Calculated properties

In₃IrCa₃Ge₂ in P6̄2m, no. 189 was studied in r²SCAN, where its real permittivity ε′ at 633 nm equals 6.1 and its imaginary permittivity ε″ at 633 nm equals 20. Within r²SCAN, La2Ag in I4/mcm is found to have a real permittivity ε′ at 633 nm of -13 and an imaginary permittivity ε″ at 633 nm of 16. Within r²SCAN, CuCaBaSi₃ in Fmmm, no. 69 is found to have a real permittivity ε′ at 633 nm of 8.5 and an imaginary permittivity ε″ at 633 nm of 12. CaMgPb in Pnma was studied in r²SCAN, where its real permittivity ε′ at 633 nm equals 19 and its imaginary permittivity ε″ at 633 nm equals 31. IrRuSc₄ in P4/mmm, no. 123 was studied in r²SCAN, where its real permittivity ε′ at 633 nm equals -1.6 and its imaginary permittivity ε″ at 633 nm equals 15. AlMg₁₁Y in C2/m, no. 12 was studied in r²SCAN, where its real permittivity ε′ at 633 nm equals -26 and its imaginary permittivity ε″ at 633 nm equals 24. Zn₃IrNi₂ in P3̄m1, no. 164 was studied in r²SCAN, where its real permittivity ε′ at 633 nm equals -6.4 and its imaginary permittivity ε″ at 633 nm equals 19. Rh₂YLa in Amm2, no. 38 was studied in r²SCAN, where its real permittivity ε′ at 633 nm equals -0.26 and its imaginary permittivity ε″ at 633 nm equals 28. K2Tl(CO3)2 in C2/m was studied in r²SCAN, where its real permittivity ε′ at 633 nm equals 2.1 and its imaginary permittivity ε″ at 633 nm equals 0.10. GaMgPr in P6̄2m, no. 189 was studied in r²SCAN, where its real permittivity ε′ at 633 nm equals -2.9 and its imaginary permittivity ε″ at 633 nm equals 28. Within r²SCAN, AlCr₂C in R3̄m, no. 166 is found to have a real permittivity ε′ at 633 nm of -4.4 and an imaginary permittivity ε″ at 633 nm of 25. Within r²SCAN, RhY₆P₂S₃ in C2/m, no. 12 is found to have a real permittivity ε′ at 633 nm of 4.1 and an imaginary permittivity ε″ at 633 nm of 7.3. Within r²SCAN, Hf₄C₂BiP in P6̄m2, no. 187 is found to have a real permittivity ε′ at 633 nm of -2.8 and an imaginary permittivity ε″ at 633 nm of 16. Within r²SCAN, Ni₇Pr₂P₄ in Pmn2₁, no. 31 is found to have a real permittivity ε′ at 633 nm of 0.39 and an imaginary permittivity ε″ at 633 nm of 16. PtNiTa₄ in P4/mcc, no. 124 was studied in r²SCAN, where its real permittivity ε′ at 633 nm equals 0.15 and its imaginary permittivity ε″ at 633 nm equals 24. GaRh₄La₂P₃ in P4̄m2, no. 115 was studied in r²SCAN, where its real permittivity ε′ at 633 nm equals -0.33 and its imaginary permittivity ε″ at 633 nm equals 15. CuNi₃Ca₃ in Cmcm, no. 63 was studied in r²SCAN, where its real permittivity ε′ at 633 nm equals -1.6 and its imaginary permittivity ε″ at 633 nm equals 16. Ga₅Mg₆N in R3̄c, no. 167 was studied in r²SCAN, where its real permittivity ε′ at 633 nm equals 6.9 and its imaginary permittivity ε″ at 633 nm equals 29. Within r²SCAN, TiB in Pnma, no. 62 is found to have a real permittivity ε′ at 633 nm of 7.0 and an imaginary permittivity ε″ at 633 nm of 18. PbPdYb in P6̄2m, no. 189 was studied in r²SCAN, where its real permittivity ε′ at 633 nm equals -4.9 and its imaginary permittivity ε″ at 633 nm equals 23. Within r²SCAN, ZrTi2W in P4/mmm is found to have a real permittivity ε′ at 633 nm of -3.0 and an imaginary permittivity ε″ at 633 nm of 20. Within r²SCAN, ZrTi2Cu in P4/mmm is found to have a real permittivity ε′ at 633 nm of -3.6 and an imaginary permittivity ε″ at 633 nm of 21. Within r²SCAN, AuCu₄Sc in F4̄3m, no. 216 is found to have a real permittivity ε′ at 633 nm of -2.3 and an imaginary permittivity ε″ at 633 nm of 21. Within r²SCAN, Sn₂Mg₂Sr in P2₁/m, no. 11 is found to have a real permittivity ε′ at 633 nm of 14 and an imaginary permittivity ε″ at 633 nm of 18. Within r²SCAN+rVV10, RhTe₂S₆ in C2/m, no. 12 is found to have a real permittivity ε′ at 633 nm of 15 and an imaginary permittivity ε″ at 633 nm of 5.1. In₂AgCu in Amm2, no. 38 was studied in r²SCAN, where its real permittivity ε′ at 633 nm equals -20 and its imaginary permittivity ε″ at 633 nm equals 21. Within r²SCAN, ZnCo₃Cr₂ in P4/mmm, no. 123 is found to have a real permittivity ε′ at 633 nm of 11 and an imaginary permittivity ε″ at 633 nm of 36. Ni₂Mg₃La₃ in C2/m, no. 12 was studied in r²SCAN, where its real permittivity ε′ at 633 nm equals -3.4 and its imaginary permittivity ε″ at 633 nm equals 18. Within r²SCAN, CoZr₆Se₂ in P6̄2m, no. 189 is found to have a real permittivity ε′ at 633 nm of -1.6 and an imaginary permittivity ε″ at 633 nm of 25. Ga₂Cu₃Ba in Cmcm, no. 63 was studied in r²SCAN, where its real permittivity ε′ at 633 nm equals -4.3 and its imaginary permittivity ε″ at 633 nm equals 17. SrAu4Ga2Sn in R-3m was studied in r²SCAN, where its real permittivity ε′ at 633 nm equals -16 and its imaginary permittivity ε″ at 633 nm equals 27. BaPd3Al2 in P6/mmm was studied in r²SCAN, where its real permittivity ε′ at 633 nm equals -9.5 and its imaginary permittivity ε″ at 633 nm equals 12.